First-principles data

Sb4SSe2Te3, atomically thin sheet | WC | calculated minimum direct band gap 0.993 eV
SnMn2S4 [Cmmm, no. 65], (001) biaxial strain, ε = -1.2% | PBEsol (remark: doubtful) | density of states N(E) averaged over approximately EF ± 0.2 eV 0.118 states/eV per atom
Cd2SSe [P3m1], +1.5% biaxial strain in the (11-20) plane | Stillinger-Weber (force field) | lowest optical phonon frequency at Γ (imaginary shown as negative) 83.21 cm^-1
SiO2 [P6422], -0.8% biaxial strain in the (0001) plane | BKS (force field) | ΔE vs. the undeformed cell 0.869 meV per atom | average in-plane stress (tensile positive) -1.260 GPa